Task: estimate the r2SCAN+rVV10 result for LuHgF3 (lutetium mercury fluoride) [Pm-3m, #221].
Answer: net magnetic moment 0.00 μB/atom

Task: estimate the DFT-r2SCAN result for NaFeAlH6 (sodium iron aluminum hydride) [F-43m, #216].
Answer: net magnetic moment 0.00 μB/atom